DD-PBE0 on HSE06 geometries predicts that a Sn_Hf-W_Hf pair in baddeleyite-type HfO2 (charge 0, spin 1, about C1 symmetry, nucleus: O with 1 W at 2.02 Å and 2 Hf at 2.06 to 2.15 Å, 2.02 Å from the atom with the most spin) has an isotropic ¹⁷O hyperfine coupling a of -0.97 MHz, an axial ¹⁷O hyperfine coupling b (A∥ = a + 2b) of -2.24 MHz, a quadrupole coupling eQVzz/h of ¹⁷O of -2.33 MHz and a net spin on the atom (in its Voronoi cell) of 0.057 electrons.